{"compound": "interstitial Li in OH-containing a-SiO₂ at one OH group per six Si", "system": "+1 charge state, Fermi level at the middle of the gap, averaged over supercells using the most stable site in each", "method": "r²SCAN", "remark": "not checked against measurements; the glass is a bond-switching model", "solution energy (against bulk Li) [eV]": -2.18, "solution energy (against a free Li atom) [eV]": -3.76}
{"compound": "densified SiO₂ glass", "system": "one N2 molecule, min.-energy site, 1 cell, d(center–nearest atom) = 2.83 Å in pristine glass, min. contact d(N···O) = 2.70 Å", "method": "PBE0-D3(BJ) on r2SCAN+rVV10 geometries", "remark": "not checked against measurements; the glass is a bond-switching model", "solution energy (from the free gas, negative if bound) [eV]": 0.11}
{"compound": "B- and P-doped silica glass with B:P:Si = 3:2:14 (simulated as Si₂₈B₆P₄O₇₅)", "system": "one triplet O2 molecule, deepest energy well in a single cell, centered 2.84 Å from the closest atom of the undisturbed matrix, with a closest O–O contact of 2.89 Å", "method": "rev-vdW-DF2 on r2SCAN+rVV10 geometries", "remark": "not checked against measurements; the glass is a bond-switching model; the search can miss sites where the gas takes an electron or reacts", "solution energy (from the free gas, negative if bound) [eV]": -0.23}
{"compound": "NiAl intermetallic", "space_group": "Pm3̄m, no. 221", "system": "H at a vacancy trap on the Al sublattice, H surrounded by 2 Ni and 2 Al, one Ni transferred from the Ni to the Al sublattice, including the cost of creating the vacancy, relative to H in gas-phase H₂ and pure elemental Al", "method": "r²SCAN", "remark": "not checked against measurements", "solution energy (without zero-point energy) [eV]": 2.36, "solution energy (with zero-point energy) [eV]": 2.43}
{"compound": "glassy Al₃O₃N", "system": "one H2 molecule, min.-energy site, 1 cell, d(center–nearest atom) = 2.54 Å in pristine glass, min. contact d(H···O) = 2.24 Å", "method": "PBE0-D3(BJ) on r2SCAN+rVV10 geometries", "remark": "not checked against measurements; a learned potential made the glass; for the intact gas, which may also react with the glass", "solution energy (from the free gas, negative if bound) [eV]": -0.02}
{"compound": "W", "space_group": "Pm3̄n, no. 223", "system": "substitutional copper, most stable of the symmetry-inequivalent sites", "method": "optB86b-vdW on r2SCAN geometries", "remark": "not checked against measurements", "solution energy (against bulk Cu) [eV]": 1.13}
{"compound": "porous organosilicate glass (SiCOH) with two methyl groups to three Si (modelled as Si27C18O45H54)", "system": "one Kr atom, at one cell's lowest site, centred 2.71 Å from the nearest atom of the undisturbed glass, closest contact Kr to H 3.07 Å", "method": "PBE0-D3(BJ) on r2SCAN+rVV10 geometries", "remark": "not checked against measurements; the glass is a bond-switching model", "solution energy (from the free gas, negative if bound) [eV]": -0.23}
{"compound": "molybdenum carbide (Mo₂C)", "space_group": "Pbcn, no. 60", "system": "H at a vacancy trap on the Mo sublattice, H adjacent to 3 Mo and 1 C, including the cost of creating the Mo vacancy, relative to gas-phase H₂ and pure molybdenum", "method": "r²SCAN", "remark": "not checked against measurements", "solution energy (without zero-point energy) [eV]": 2.33, "solution energy (with zero-point energy) [eV]": 2.38}
{"compound": "low-k organosilicate glass (SiCOH) with a 1:1 CH3:Si ratio (Si₂₂C₂₂O₃₃H₆₆ supercell)", "system": "one Xe atom, min.-energy site, 1 cell, d(center–nearest atom) = 2.68 Å in pristine glass, min. contact d(Xe···H) = 3.07 Å", "method": "PBE0-D3(BJ) on r2SCAN+rVV10 geometries", "remark": "not checked against measurements; the glass is a bond-switching model", "solution energy (from the free gas, negative if bound) [eV]": -0.31}
{"compound": "one Mo atom inserted into a silicon-rich a-SiN:H network containing 13% hydrogen", "system": "+4 charge state, Fermi level at the middle of the gap, averaged over supercells using the most stable site in each", "method": "PBEsol on r2SCAN geometries", "remark": "not checked against measurements; the glass is a bond-switching model; charge or spin leaves the guest in some cells; this method may prefer other sites", "solution energy (against bulk Mo) [eV]": 7.83, "solution energy (against a free Mo atom) [eV]": 0.72}
{"compound": "borosilicate glass (4 B : 15 Si) with a single Zn interstitial", "system": "+2 charge state, Fermi level at the middle of the gap, averaged over supercells using the most stable site in each", "method": "r2SCAN+rVV10 on r2SCAN geometries", "remark": "not checked against measurements; the glass is a bond-switching model", "solution energy (against bulk Zn) [eV]": 3.03, "solution energy (against a free Zn atom) [eV]": 1.34}
{"compound": "Mo", "space_group": "Im3̄m, no. 229", "system": "phosphorus interstitial, most favorable site, P 6-fold coordinated to Mo, μ_P referenced to PH₃ consumed and H₂ formed", "method": "RPBE on rescaled r2SCAN geometries", "remark": "not checked against measurements", "solution energy (without zero-point energy) [eV]": 3.81, "solution energy (with zero-point energy from r2SCAN) [eV]": 3.66}
{"compound": "TiAl intermetallic", "space_group": "P4/mmm, no. 123", "system": "F at a vacancy trap on the Ti sublattice, F adjacent to 4 Ti, after one lattice Al hops into the Ti vacancy, counting the cost of creating the vacancy, F₂ gas as F source, pure Ti as sink for the removed atom", "method": "PBEsol on rescaled r2SCAN geometries", "remark": "not checked against measurements; run without spin, though r2SCAN would give the crystal moments", "solution energy (without zero-point energy) [eV]": -1.07, "solution energy (with zero-point energy from r2SCAN) [eV]": -1.05}
{"compound": "P2O5-SiO2 glass with an atomic ratio Si:P of 8:1 (model composition Si₃₂P₄O₇₄)", "system": "one CO molecule, min.-energy site, 1 cell, d(center–nearest atom) = 2.93 Å in pristine glass, min. contact d(C···O) = 2.82 Å", "method": "r2SCAN+rVV10", "remark": "not checked against measurements; the glass is a bond-switching model", "solution energy (from the free gas, negative if bound) [eV]": -0.29, "zero-point correction to the solution energy [eV]": 0.04}
{"compound": "cobalt silicide (CoSi₂)", "space_group": "Fm3̄m, no. 225", "system": "lithium replacing silicon, chemical potentials bounded by the elemental phases or spontaneous vacancy formation, competing compounds not considered", "method": "r²SCAN", "remark": "not checked against measurements", "solution energy (Co-rich, Li from bulk Li) [eV]": 0.99, "solution energy (Si-rich, Li from bulk Li) [eV]": 1.60}
{"compound": "HfN", "space_group": "Fm-3m", "system": "Ti on Hf's site", "method": "optB86b-vdW on r2SCAN geometries", "remark": "not checked against measurements", "solution energy (against bulk Ti and bulk Hf) [eV]": 0.02}
{"compound": "SiO₂ (amorphous, Si:OH = 6:1, model formula Si₃₆O₇₅H₆)", "system": "one CO2 molecule, deepest energy well in a single cell, centered 3.02 Å from the closest atom of the undisturbed matrix, with a closest O–O contact of 2.99 Å", "method": "r2SCAN+rVV10", "remark": "not checked against measurements; the glass is a bond-switching model", "solution energy (from the free gas, negative if bound) [eV]": -0.53, "zero-point correction to the solution energy [eV]": 0.02}
{"compound": "amorphous SiOₓ with x = 1.75 (modelled as Si40O70)", "system": "one Ar atom, at one cell's lowest site, centred 3.17 Å from the nearest atom of the undisturbed glass, closest contact Ar to O 3.24 Å", "method": "r2SCAN+rVV10", "remark": "not checked against measurements; the glass is a bond-switching model", "solution energy (from the free gas, negative if bound) [eV]": -0.27, "zero-point correction to the solution energy [eV]": 0.01}
{"compound": "amorphous sp²-BN", "system": "one Kr atom, min.-energy site, 1 cell, d(center–nearest atom) = 3.19 Å in pristine glass, min. contact d(Kr···B) = 3.19 Å", "method": "r2SCAN on r2SCAN+rVV10 geometries", "remark": "not checked against measurements; the glass is a bond-switching model", "solution energy (from the free gas, negative if bound) [eV]": -0.10}
{"compound": "CuAl2", "space_group": "I4/mcm", "system": "O trapped at a vacancy of Cu, O next to 4 Al, including the vacancy's formation, O taken from O2 gas, removed Cu referred to the pure element", "method": "r²SCAN", "remark": "not checked against measurements", "solution energy (without zero-point energy) [eV]": -2.99, "solution energy (with zero-point energy) [eV]": -2.97}
{"compound": "an extra Ge atom in amorphous TiN", "system": "relaxed from the largest voids, mean over sites", "method": "r²SCAN", "remark": "not checked against measurements; a learned potential made the glass; the glass settled further at some sites", "solution energy (against bulk Ge) [eV]": 1.40}
{"compound": "Ru", "space_group": "P6₃/mmc, no. 194", "system": "substitutional aluminum", "method": "optB86b-vdW on r2SCAN geometries", "remark": "not checked against measurements", "solution energy (against bulk Al) [eV]": -0.64}
{"compound": "titanium boride (TiB₂)", "space_group": "P6/mmm, no. 191", "system": "O at a vacancy trap on the Ti sublattice, O neighboring 2 B, incl. Ti vacancy formation, μ_O from H₂O with H₂ as product, μ_Ti from pure Ti", "method": "PBEsol on rescaled r2SCAN geometries", "remark": "not checked against measurements", "solution energy (without zero-point energy) [eV]": 8.50, "solution energy (with zero-point energy from r2SCAN) [eV]": 8.30}
{"compound": "TiC", "space_group": "Fm-3m", "system": "Ni on Ti's site", "method": "optB86b-vdW on r2SCAN geometries", "remark": "not checked against measurements", "solution energy (against bulk Ni and bulk Ti) [eV]": 4.77}